DFT results

| formula | space group | case | functional | remark | result |
|---|---|---|---|---|---|
| diamond cubic silicon | - | defect pair of the H interstitial and Pd at a substitutional site (Hᵢ–Pd_Si), charge 0, spin 1/2, about C1 symmetry, nucleus: Si with 4 Si at 2.35 to 2.37 Å, 5.89 Å from the atom with the most spin | HSE06 | - | N↑ − N↓ in the atom's Voronoi cell 0.027 electrons; s-orbital spin population in the atom's PAW sphere 0.002 electrons; p-orbital spin population in the atom's PAW sphere 0.010 electrons; d-orbital spin population in the atom's PAW sphere 0.001 electrons |
| 3C-silicon carbide | F4̄3m, #216 | defect pair of a Si vacancy and O on the C site (V_Si–O_C), 3C polytype, charge -1, spin 1/2, about Cs symmetry, nucleus: Si with 4 C at 1.88 to 1.89 Å, 4.63 Å from the atom with the most spin, mean of 2 alike | HSE06 | - | N↑ − N↓ in the atom's Voronoi cell 0.005 electrons; s-orbital spin population in the atom's PAW sphere 0.001 electrons; p-orbital spin population in the atom's PAW sphere 0.003 electrons; d-orbital spin population in the atom's PAW sphere 0.001 electrons |
| beta-silicon nitride | - | Fe on the Si site (Fe_Si), charge +1, spin 5/2, about Cs symmetry, nucleus: Si with 4 N at 1.72 to 1.74 Å, 3.03 Å from the atom with the most spin, mean of 4 alike | PBEsol on HSE06 geometries | a state with opposed spins is lower; not HSE06's ground state; not a gapped ground state in this method | N↑ − N↓ in the atom's Voronoi cell 0.020 electrons |
| monoclinic hafnium dioxide | P2₁/c, #14 | Au on the Hf site (Au_Hf), charge 0, spin 1/2, about C1 symmetry, nucleus: Hf with 7 O at 2.07 to 2.16 Å, 2.07 Å from the atom with the most spin | r2SCAN on HSE06 geometries | this charge is never the stable one | N↑ − N↓ in the atom's Voronoi cell -0.017 electrons |